Simulation summary

PBEsol predicts that CaNi5AlGa in Cmcm, no. 63 has an average DOS within approximately ±0.4 eV of the Fermi level of 0.660 states/eV per atom.